crystal & symmetry & expt. & functional & result \\
\hline
La$_{2}$MgMnO$_{6}$ & No. 148 & - & r2SCAN+U & density 6.45 g/cm³; energy above competing phases -76 meV/atom \\
AsDyOZn & No. 129 & - & r2SCAN & density 7.75 g/cm³; energy above competing phases -36 meV/atom \\
AlSiO3 & P-31m & - & r2SCAN & density 3.19 g/cm³; energy above competing phases 82 meV/atom; cohesive energy 6.29 eV/atom \\
BiScSe & No. 129 & - & r2SCAN & density 7.19 g/cm³; energy above competing phases 123 meV/atom; cohesive energy 4.11 eV/atom; states at Fermi level 0.47 per eV per atom \\
MAX-phase CGaMo$_{2}$ & - & density = 8.79 g/cm³ (theoretical density from lattice parameters) & r2SCAN & density 8.58 g/cm³; energy above competing phases 46 meV/atom; cohesive energy 5.55 eV/atom; states at Fermi level 0.54 per eV per atom \\
MgPRh$_{2}$ & No. 62 & - & r2SCAN & density 7.60 g/cm³; energy above competing phases -5 meV/atom; cohesive energy 4.77 eV/atom; states at Fermi level 0.37 per eV per atom \\
AgCdGaTe3 & C222 & - & r2SCAN & density 5.79 g/cm³; energy above competing phases 19 meV/atom; cohesive energy 2.66 eV/atom \\
BiGaSn$_{2}$ & No. 225 & - & r2SCAN+rVV10 & density 8.17 g/cm³; energy above competing phases 244 meV/atom; cohesive energy 2.88 eV/atom; states at Fermi level 0.63 per eV per atom \\